Simulation summary

r²SCAN run on Ca2PtZn [Fm-3m] finished: density = 6.41 g/cm³, cohesive energy = 3.41 eV/atom, states at Fermi level = 0.658 per eV per atom
r²SCAN run on trigonal CaZrNbN3 (calcium zirconium niobium nitride) [P3m1] finished: density = 6.03 g/cm³, cohesive energy = 6.34 eV/atom, states at Fermi level = 0.184 per eV per atom
r²SCAN run on cubic Cd4B6O12S [I-43m] finished: density = 4.88 g/cm³, energy above competing phases = 27 meV/atom, cohesive energy = 5.52 eV/atom
r²SCAN run on tetragonal Pd-Ga-Pb compound Pd5GaPb [P4/mmm] finished: density = 11.53 g/cm³, cohesive energy = 4.13 eV/atom, states at Fermi level = 0.364 per eV per atom
r²SCAN run on L12 scandium trialuminide finished: density = 3.06 g/cm³, energy above competing phases = -83 meV/atom, cohesive energy = 4.18 eV/atom, states at Fermi level = 0.30 per eV per atom [lab value: density = 3.032 g/cm³ (X-ray density)]
r²SCAN run on hexagonal LaReH10 (lanthanum rhenium hydride) [P-6m2] finished: density = 6.09 g/cm³, cohesive energy = 3.15 eV/atom
r²SCAN+rVV10 run on tetragonal Ca2PdH4 (calcium palladium hydride) [I4/mmm] finished: density = 3.72 g/cm³, cohesive energy = 3.22 eV/atom, states at Fermi level = 0.136 per eV per atom
r²SCAN+U run on Ca2CrSbO6 [P21/c] finished: density = 5.06 g/cm³, energy above competing phases = -13 meV/atom
r²SCAN run on Mg8PdHg [P4/mmm] finished: density = 4.04 g/cm³, energy above competing phases = 52 meV/atom, cohesive energy = 2.02 eV/atom, states at Fermi level = 0.31 per eV per atom
PBEsol run on monoclinic YCI [C2/m] finished: density = 5.21 g/cm³, states at Fermi level = 0.29 per eV per atom
r²SCAN run on monoclinic diniobium pentoxide [C2] finished: density = 4.36 g/cm³, energy above competing phases = -75 meV/atom, cohesive energy = 6.76 eV/atom [lab value: Nb2O5 (phase not stated): density = 4.55 g/cm³, cohesive energy = 6.85 eV per atom (atomization enthalpy at 298 K, from measured heats, thermochemical cycle)]
r²SCAN run on hexagonal Ag7Sb (silver antimonide) [P-6m2] finished: density = 9.95 g/cm³, cohesive energy = 2.80 eV/atom, states at Fermi level = 0.247 per eV per atom
r²SCAN run on hexagonal Nb-Ni-Ga compound NbNi5Ga4 [P63/mmc] finished: density = 8.82 g/cm³, energy above competing phases = 33 meV/atom, cohesive energy = 4.47 eV/atom, states at Fermi level = 0.68 per eV per atom
r²SCAN+rVV10 run on AcI3 [P63/m] finished: density = 6.03 g/cm³, energy above competing phases = -307 meV/atom, cohesive energy = 3.89 eV/atom
PBEsol run on hexagonal Mg2PtP (magnesium platinum phosphide) [P63/mmc] finished: density = 6.80 g/cm³, states at Fermi level = 0.41 per eV per atom
r²SCAN run on rhombohedral Li5NCl2 [R-3m] finished: density = 1.84 g/cm³, energy above competing phases = 0 meV/atom, cohesive energy = 3.18 eV/atom
r²SCAN run on LiPt2Ge [Fm-3m] finished: density = 14.08 g/cm³, states at Fermi level = 0.49 per eV per atom
r²SCAN+rVV10 run on cubic Tl3TaS4 (thallium tantalum sulfide) [I-43m] finished: density = 6.84 g/cm³, energy above competing phases = -34 meV/atom, cohesive energy = 4.25 eV/atom
r²SCAN+rVV10 run on trigonal HfBCl [P-3m1] finished: density = 8.25 g/cm³, energy above competing phases = 64 meV/atom, cohesive energy = 6.26 eV/atom, states at Fermi level = 0.20 per eV per atom
r²SCAN run on tetragonal Ba2SeO5 [I4mm] finished: density = 5.25 g/cm³, energy above competing phases = 28 meV/atom, cohesive energy = 4.67 eV/atom
r²SCAN run on hexagonal Zr5Si3P [P63/mcm] finished: density = 5.76 g/cm³, cohesive energy = 6.12 eV/atom, states at Fermi level = 0.385 per eV per atom
r²SCAN+D4 run on monoclinic AgBr2 (silver bromide) [C2/m] finished: density = 5.34 g/cm³, states at Fermi level = 0.67 per eV per atom
rev-vdW-DF2 run on 2H-molybdenum(IV) selenide finished: density = 6.85 g/cm³ [lab value: density = 6.9 g/cm³]
r²SCAN+U run on orthorhombic NaVF3 (sodium vanadium fluoride) [Pnma] finished: density = 3.57 g/cm³, energy above competing phases = -11 meV/atom
r²SCAN run on NbZnAl2 [P4/mmm] finished: density = 5.76 g/cm³, energy above competing phases = 69 meV/atom, cohesive energy = 4.11 eV/atom, states at Fermi level = 0.37 per eV per atom
r²SCAN run on trigonal TaRu2B2 (tantalum ruthenium boride) [P31] finished: density = 11.98 g/cm³, energy above competing phases = 38 meV/atom, cohesive energy = 7.10 eV/atom, states at Fermi level = 0.72 per eV per atom
r²SCAN run on rhombohedral KCdSb3O6 [R3] finished: density = 4.57 g/cm³, energy above competing phases = 198 meV/atom, cohesive energy = 3.71 eV/atom
r²SCAN+rVV10 run on monoclinic KSn2SbTe4 [P2/m], no spin finished: density = 5.78 g/cm³, cohesive energy = 2.96 eV/atom, states at Fermi level = 0.193 per eV per atom
r²SCAN run on rhombohedral Mn-Cu-Ga-Al compound Mn2Cu4GaAl [R-3m] finished: density = 7.40 g/cm³, energy above competing phases = 22 meV/atom, cohesive energy = 3.74 eV/atom, states at Fermi level = 0.31 per eV per atom
r²SCAN run on tetragonal HgZnGeS4 [I-4] finished: density = 4.76 g/cm³, energy above competing phases = 10 meV/atom, cohesive energy = 3.03 eV/atom
r²SCAN+rVV10 run on alpha-beryllium dichloride finished: density = 2.04 g/cm³, cohesive energy = 3.86 eV/atom [lab value: density = 1.899 g/cm³ (orthorhombic, 298 K); BeCl2 (phase not stated): cohesive energy = 258.9 kcal/mol]
r²SCAN+rVV10 run on trigonal Sc2AsCl2 [P-3m1] finished: density = 3.55 g/cm³, energy above competing phases = -40 meV/atom, cohesive energy = 4.89 eV/atom, states at Fermi level = 0.31 per eV per atom